HgMn3S2Te2 (space group R3m) by optB88-vdW (remark: not the ground state; doubtful: it includes the strain energy of another functional's geometry) → energy of formation -0.22 eV per atom